1. BaLuCuFeO5 [P4mm]: r2SCAN+U ΔE to next VB (same spin) 0.82 eV
2. CuMg14CoO16 [Pmmm]: r2SCAN+U ΔE to next VB (same spin) 0.65 eV